[r²SCAN+rVV10] AlAtBr6 [P2_1, #4]: energy above hull (E_hull) = 0.0 meV/atom, density = 4.36 g/cm^3, SOC-corrected formation energy = -0.730 eV atom⁻¹
[r²SCAN+U] Tl2CaCoF6 [R-3m, #166]: energy above hull (E_hull) = 11 meV/atom, density = 6.57 g/cm^3, SOC-corrected formation energy = -2.711 eV atom⁻¹